TiV3O6 [R3]
functional: GGA-PBEsol
remark: doubtful
transverse speed of sound in a polycrystal: 4.216 km/s
elastic Debye temperature: 662.6 K

Bi3Tl3Se2STe3 [Cm]
functional: GGA-PBEsol
remark: doubtful: the gap is so narrow that the bands may be inverted
hole mass (harmonic mean over directions): 0.116 m_e

MgSc2Sn [P4/mmm]
functional: DFT-LDA
density of states within about 0.2 eV of the Fermi level: 1.038 states/eV per atom
mean Fermi velocity: 2.648 10⁵ m/s

MgHg3SSe2Te [Cm], +2.4% biaxial strain in the (100) plane, other dimensions held
functional: r²SCAN
remark: without LO-TO splitting
top optical phonon: 296 cm-1

Ba-Hf-Bi compound BaHfBi2 [R-3m, rhombohedral]
functional: r²SCAN
volume: 34 Å³/atom

CdHgSeTe [P-6m2, hexagonal]
functional: r²SCAN+rVV10
remark: without LO-TO splitting
top optical phonon: 156 cm-1

HfCuAl [P4/nmm]
functional: AM05
density of states within about 0.2 eV of the Fermi level: 0.658 states/eV per atom

As4Se3 [R-3m], at 1.5 GPa
functional: vdW-DF3-opt1
lowest optical phonon at the zone centre (negative if imaginary): 44.73 cm⁻¹